PBEsol run on Y3InSc4Te4 [I4mm] finished: calculated band gap = 0.00 eV
HSE06 run on K3Rb3S2Se3Te [R3], -1.5% uniaxial strain along [1-100] finished: calculated band gap = 1.78 eV
RS-DDH run on CaO6V2 [C2/m], -1.5% biaxial strain in the (001) plane finished: calculated band gap = 5.41 eV
HSE06 run on HfNb2Si6 [C222] finished: calculated band gap = 0.00 eV
HSE06 run on GeHfO8Si2 [Cmm2] finished: calculated band gap = 4.70 eV
rVV10 run on Ga2SnPbSe2 [R3m] finished: calculated band gap = 0.00 eV
HSE06 run on hcp Zn [P63/mmc] finished: calculated band gap = 0.00 eV; vs experiment: band gap = 0 eV (a metal, no gap)
HSE06 run on AlB4N5 [R3m], -1% biaxial strain in the (0001) plane finished: calculated band gap = 4.05 eV
DD-r²SCANH run on Cd2HgZnSe4 [Pmm2] finished: calculated band gap = 1.32 eV
r²SCAN+D3(BJ) run on Y4SbP2Se [P2/m] finished: calculated band gap = 0.00 eV
SCAN0 run on ordered Mg0.5Cd0.25Zn0.25O [P-4m2], at 4 GPa finished: calculated band gap = 3.94 eV
HISS run on CuNb [P2/m] finished: calculated band gap = 0.00 eV
HSE06+D3(BJ) run on AlGa3S4F4 [P3m1] finished: calculated band gap = 4.84 eV
AM05 run on Pt6TaV [Cmmm] finished: calculated band gap = 0.00 eV
WC run on Ge-III, +3% biaxial strain in the (001) plane, other dimensions held (remark: doubtful: the gap is so narrow that the bands may be crossed or inverted) finished: calculated band gap = 0.10 eV
HSE06 run on ordered Rb0.8Na0.2H [R-3m] finished: calculated band gap = 3.88 eV
PBEsol run on Sc2ZnGeN4 [I-4], +0.8% biaxial strain in the (110) plane finished: calculated band gap = 2.67 eV
PBEsol run on Al2N3Sc [Immm] finished: calculated band gap = 1.26 eV
HSE06 run on ordered In0.25Al0.75As [R3m] finished: calculated band gap = 1.72 eV
HSE06 run on Ba4Cl4ISb [Cm], +1% uniaxial strain along [010] finished: calculated band gap = 2.32 eV
LDA run on GePtSi [F-43m] finished: calculated band gap = 0.00 eV
LDA+SOC run on ScHfCu4 [P4/mmm], on the lattice of ScHfAu4 finished: calculated band gap = 0.00 eV
r²SCAN run on Ga3In2N4Sb [Cm] finished: calculated band gap = 0.00 eV
HSE06 run on ordered Ge0.5Sn0.5O2 [Cc] finished: calculated band gap = 4.41 eV
HSE06 run on ordered GaAs0.25Sb0.75 [I-42m] finished: calculated band gap = 0.65 eV; vs experiment: GaAs0.25Sb0.75 (alloy, F-43m): band gap = 0.68 eV (polycrystal, 300 K, optical)
HSE06 run on ordered Cs0.5Rb0.5HCl2 [I422] finished: calculated band gap = 6.60 eV
HSE06 run on AgCd2CuLa2P4 [Cm], on the lattice of Mg2La2CuAgP4 finished: calculated band gap = 0.83 eV
AM05 run on As2BGa [P-4m2], at 9 GPa (remark: doubtful: the gap is so narrow that the bands may be crossed or inverted) finished: calculated band gap = 0.14 eV
TPSS run on InBiTe2 [R-3m] finished: calculated band gap = 0.00 eV
PBE0 run on O [Cmcm] finished: calculated band gap = 2.72 eV
N12-SX run on ordered HgIn0.5Al0.5I2 [P1] finished: calculated band gap = 2.06 eV
r²SCAN-L run on AlSe [C2/m] finished: calculated band gap = 1.49 eV